First-principles data

Pt4NiAl5 in Cmmm by DFT (LDA) => average DOS within approximately ±0.4 eV of the Fermi level 0.374 states/eV per atom
Ni2SeTe2 in P-1, (100) surface, 10.9 Å film by PET-OMat-S (machine-learned potential) (remark: doubtful: the cells may differ in a second way, such as a distortion that only some of them made, so their differences needn't come from the stated change) => surface energy per unit area 0.24 J m⁻²
WCu$_4$ in Pm, monoclinic, neutral interstitial O atom, Cu-rich limit, 30-atom supercell by r²SCAN+D3(BJ)-ATM (remark: doubtful: it includes the strain energy of another functional's geometry) => defect formation energy -2.40 eV
CdZn$_2$Se$_3$ in P31m, trigonal, (10$\bar{1}$0) slab, t$_{film}$ = 12.2 Å by DFT-r2SCAN => calculated band gap 2.05 eV
Ta$_4$W$_3$ in I4/mmm, tetragonal, neutral antisite W on the Ta sublattice (next to 9 Ta and 5 W), 35-atom simulation cell by r²SCAN+SOC => average DOS within approximately ±0.4 eV of the Fermi level 0.794 states/eV per atom
Pb2HfNbO6 in Fm-3m by HSE03 => calculated band gap 0.00 eV
Ni$_5$Si in P$\bar{6}$2m, hexagonal by SevenNet-0 (machine-learned potential) => compression modulus 194 GPa
PtCuGa$_4$ in P4/mmm, tetragonal, (101) slab, t$_{film}$ = 13.5 Å by HISS+SOC => average DOS within approximately ±0.2 eV of the Fermi level 0.298 states/eV per atom
InGa$_6$As$_3$Sb$_4$ in Imm2, orthorhombic by AM05 => calculated gap between the highest occupied and lowest unoccupied levels 0.055 eV
Pd$_4$Ag in R$\bar{3}$m, rhombohedral by DFT-PBEsol => average DOS within approximately ±0.2 eV of the Fermi level 1.627 states/eV per atom
Zr$_6$MnSn$_2$ in P$\bar{6}$2m, hexagonal by DFT-r2SCAN => average volume per atom 21.5 Å³ per atom
IrGe2 in Fm-3m, (110) surface, 16.7 Å film by DFT-PBEsol => average DOS within approximately ±0.2 eV of the Fermi level 0.439 states/eV per atom